We ran DFT (LDA) on NaGeP (R3m) and found that its average volume per atom is 20.9 Å^3/atom.
When Na6OSe2 (P-3m1) is calculated with SCAN+rVV10 (remark: doubtful: the cell isn't fully relaxed), the average volume per atom is 19.5 Å^3/atom.
When orthorhombic ZnGeN2 (under biaxial strain of +0.75% in the (001) plane) is calculated with DFT-PBEsol, the min. optical phonon freq. at Γ (imag. as negative) is 126.5 cm⁻¹, the average high-frequency dielectric constant is 6.104 and the static refractive index n(0) averaged over directions is 2.471. Experiment gives ZnGeN2 (Pna21) a refractive index of 2.34 (film, at 632.8 nm, in the basal plane, TM guided mode, assumed to be n_y).
We ran DFT (r2SCAN) on BaSrZnSb2 (Cmc21) (remark: without LO-TO splitting) and found that its highest-frequency Γ mode without LO–TO splitting is 159 cm⁻¹.
When VSnS2Se2 (P-3m1) is calculated with rVV10, the D(E) averaged from about 0.2 eV below to about 0.2 eV above E_F is 0.320 states/eV per atom, the spin polarisation near the Fermi level is 80.60 %, the Voigt–Reuss–Hill shear modulus is 20.21 GPa, the Hill-averaged Young's modulus is 51.68 GPa, the elastic constant C11 is 108.0 GPa and the elastic constant C12 is 37.94 GPa.
We ran PBEsol on HSE06 bands + SOC on Cd2SSe (P-4m2) (remark: doubtful) and found that its basal-plane hole mobility at 300 K is 44.30 cm² V⁻¹ s⁻¹, its 300 K hole mobility along the crystallographic c axis is 34.02 cm² V⁻¹ s⁻¹, its μ_p (∥ strained plane, avg., 300 K) is 39.16 cm² V⁻¹ s⁻¹ and its hole mobility μ_h normal to the plane of strain at 300 K is 44.30 cm² V⁻¹ s⁻¹.
When NaScSe2 (R3m) is calculated with DFT-PBEsol, the average high-frequency dielectric constant is 7.411 and the static refractive index n(0) averaged over directions is 2.722.
When PdCuSbO (P4/nmm) is calculated with MACE-MPA-0 (machine-learned potential), the Voigt–Reuss–Hill shear modulus is 21.12 GPa, the Hill-averaged Young's modulus is 56.69 GPa, the elastic constant C11 is 129.9 GPa, the elastic constant C12 is 73.97 GPa, the elastic constant C13 is 38.53 GPa and the elastic constant C33 is 54.18 GPa.